1. a-GaZnO (Ga:Zn = 2:1), O atom (bonded to 3 Ga and 1 Zn; to 2 Ga and 1 Zn without the defect; 2.13 Å from the defect) at an O vacancy holding one H (charge +1; as H on metal; the missing O was bonded to 3 Ga; nearest metals Ga at 1.8 Å, Ga at 2.0 Å, Ga at 2.3 Å, Zn at 3.2 Å and Ga at 3.3 Å): r2SCAN (remark: such values missed their lab check; a learned potential made the glass; the sign means little, as η is near 1) ¹⁷O C_Q 3.86 MHz, EFG tensor asymmetry 0.98